At the PBEsol on r2SCAN+rVV10 geometries level, the 8-formula-unit anatase TiO$_2$ cell containing 1 substitutional Y_Ti and 1 interstitial H_i (minimum-energy configuration among those examined, symmetry P1, at zero applied stress, ideal anatase axes ordered a ≤ b) (remark: this method missed its lab check) shows an optical permittivity along a of 5.91, an optical permittivity along b of 6.22 and an optical permittivity along c of 5.63.
At the PBEsol on r2SCAN+rVV10 geometries level, oxygen-deficient Y-doped rutile TiO$_2$ (2 Ti-site Y and 1 O vacancy in 8 f.u.) ((101) epilayer commensurately strained on SnO$_2$, most stable atomic arrangement identified, sp. gr. P1, crystallographic axes of ideal rutile) (remark: this method missed its lab check) shows an optical permittivity along a of 5.34, an optical permittivity along b of 5.32 and an optical permittivity along c of 5.90.
At the PBEsol level, TiO$_2$:Al,Ta (rutile, 1 Al_Ti + 1 Ta_Ti in 8 f.u.) (lowest-energy ordering identified, epitaxial (110) film strained biaxially by +2%, P1, parent rutile axes with a ≤ b) (remark: the same calculation in PBEsol on the r2SCAN+rVV10 structure missed its lab check; for one orientation of the dopants) shows an optical permittivity along a of 6.32, an optical permittivity along b of 6.32 and an optical permittivity along c of 7.40.
At the PBEsol on r2SCAN+rVV10 geometries level, the Sr$_3$Ti$_2$O$_7$ member of the Ruddlesden-Popper homologous series ((001) film at -2% biaxial strain, space group Ccce, the ideal Ruddlesden-Popper cell's axes a ≤ b) (remark: this method missed its lab check) shows an optical permittivity along a of 5.60, an optical permittivity along b of 5.60 and an optical permittivity along c of 5.20.
According to PBEsol on r2SCAN+rVV10 geometries, oxygen-deficient In-doped rutile TiO$_2$ (2 Ti-site In and 1 O vacancy in 8 f.u.) (lowest-energy ordering found, stress-free Imm2 structure, ideal rutile setting with a ≤ b) (remark: this method missed its lab check) has an optical permittivity along a of 5.66, an optical permittivity along b of 5.66 and an optical permittivity along c of 6.30.
According to LDA, a TiO$_2$/SnO$_2$ superlattice (anatase structure, (001) orientation) (1/1 periodicity in cation planes, stress-free I$\bar{4}$m2 structure, ideal anatase frame with a ≤ b) (remark: the same calculation in PBEsol on the r2SCAN+rVV10 structure missed its lab check) has an optical permittivity along a of 5.44, an optical permittivity along b of 5.44 and an optical permittivity along c of 5.06.
According to LDA, Be-doped rock-salt MgO (1 Be replacing Mg in 16 formula units) ((111) film clamped to the lattice of VN, space group Cm, pseudocubic axes a ≤ b ≤ c) (remark: the same calculation in PBEsol on the r2SCAN+rVV10 structure missed its lab check) has an optical permittivity along a of 3.10, an optical permittivity along b of 3.10 and an optical permittivity along c of 3.11.
At the PBEsol on r2SCAN+rVV10 geometries level, the 8-formula-unit anatase TiO$_2$ cell containing 2 substitutional Y_Ti and 2 interstitial H_i (minimum-energy configuration among those examined, symmetry P1, at zero applied stress, ideal anatase axes ordered a ≤ b) (remark: this method missed its lab check; the anatase cell is partly reconstructed) shows an optical permittivity along a of 5.98, an optical permittivity along b of 5.21 and an optical permittivity along c of 5.45.